Formula	Symmetry	Theory	Result
maricite-type AgMnVO$_4$	-	r²SCAN+U	calculated min. direct gap 2.37 eV; calculated energy gap including spin-orbit interaction 2.19 eV
CeMgN$_2$	#166	DFT (r2SCAN)	calculated E$_g$ 1.2 eV